Crystal; Symmetry; System; Method; Remark; Core-level C 1s binding-energy shift (relative to C on Si's site at charge 0) [eV]
α-quartz SiO2; P3221; C on Si's site next to interstitial Na, charge +1, atom: C with 4 O at 1.36 to 1.43 Å, part of the defect; HSE06 ΔSCF on r2SCAN geometries; such values missed their lab check; 1.04